Within PBEsol, the (111) surface of fluorite-type SrCl2 in Fm-3m (4.0 Å film) is found to have a mean distance to the nearest neighbour of 3.020 Å, a distance between the film's outermost nuclei of 2.175 Å and a shortest distance between two atoms of 3.020 Å.